Task: estimate the HSE06 result for Y3SeBr4Cl3 [P3m1, No. 156].
Answer: calculated minimum vertical gap between the valence and conduction bands 4.23 eV and calculated band gap with SOC 4.14 eV

Task: estimate the r²SCAN+U result for V5O4(BO3)2 [P21212, No. 18].
Answer: B/G ratio 2.43, longitudinal wave velocity 7.45 km s⁻¹, speed of sound (transverse waves) 3.84 km s⁻¹, average sound speed v_avg 4.30 km s⁻¹, θD 591 K and κ_min 1.8 W/mK

Q: What does r2SCAN give for MgMn3Pd6 [P-1, No. 2]?
A: The average Bader charge of Mg is 1.59 e, the average Bader charge of Mn is 0.83 e and the average Bader charge of Pd is -0.68 e.

Task: estimate the r2SCAN result for Ba2AuAl4Ge3 [P-4m2, No. 115].
Answer: formation enthalpy -0.45 eV atom⁻¹

Q: What does r2SCAN give for Zr2Ta3Rh [P63/mmc, No. 194]?
A: The calculated bandgap is 0.00 eV.

Q: What does r²SCAN+rVV10 give for NaH2AsO4·H2O [P21/m]?
A: The dNN(H–O) is 0.98 angstrom, the dNN(As–O) is 1.65 angstrom and the dNN(Na–O) is 2.32 angstrom.

Task: estimate the r2SCAN result for Sc2Bi [P4/nmm, No. 129].
Answer: wavelength at the reflectance minimum 570 nm and reflectance at the dip minimum 36 %

Q: What does r2SCAN give for V6AlSb [Amm2]?
A: The average QTAIM atomic volume of V is 13.0 Å3, the average QTAIM atomic volume of Al is 14.8 Å3 and the average QTAIM atomic volume of Sb is 23.0 Å3.

Task: estimate the r2SCAN result for CaGaTaO5 [C2/c, No. 15].
Answer: CBM effective mass 0.88 m_0

Task: estimate the r2SCAN result for 155Gd Mössbauer spectroscopy of GdPdSi [Pmmn, No. 59].
Answer: average Mössbauer isomer shift (IS) referenced to a source in a matrix of SmPd3 0.42 mm/s

Q: What does r2SCAN give for Li2MgTl [Fm-3m, No. 225]?
A: The plasma frequency ωp is 6.81 eV, the rms Fermi velocity ⟨v_F²⟩^(1/2) is 10.7 ×10⁵ m/s and the λ × ρ0 is 11.5 ×10⁻¹⁶ Ω m².

Task: estimate the r2SCAN result for Sc2Co3Si [P63/mmc, No. 194].
Answer: net magnetization 0.00 μB per atom

Q: What does r2SCAN give for Mn2TiAl [P4/mmm, No. 123]?
A: The reflectance at a wavelength of 450 nm is 53 %, the reflectance at a wavelength of 550 nm is 48 %, the reflectance at a wavelength of 633 nm is 50 % and the reflectance at a wavelength of 650 nm is 51 %.

Task: estimate the r2SCAN result for Nb12PtSn3 [Pmmm, No. 47].
Answer: rigidity modulus 67.4 GPa, Young's modulus E 180 GPa, ν 0.33, crystallographic density Dx 9.46 g/cc, bulk modulus B 180 GPa and universal anisotropic index 0.49

Task: estimate the r2SCAN result for KInAs2O7 [P-1, No. 2].
Answer: valence-band separation Ev1 − Ev2 0.01 eV

Task: estimate the r²SCAN shifted to the HSE06 gap result for HoCuW2O8 [P2/c, No. 13] (remark: 4f levels left out).
Answer: calculated onset energy in excess of the band gap Eg 0.21 eV, direct-transition absorption onset at α = 10 × 10⁴ cm⁻¹ 2.45 eV, optical absorption coefficient for vertical transitions at a wavelength of 589 nm 0.00 per μm and ideal solar conversion efficiency of a 0.5 micron thick PV cell without phonon-assisted absorption 14.8 %